Calculated properties

In₂PtSc in I4/mmm, (100) facet, 4.5 Å slab | DFT-HSE06 (remark: doubtful: it includes the strain energy of another functional's geometry) | surface energy per unit area 1.0 J/m^2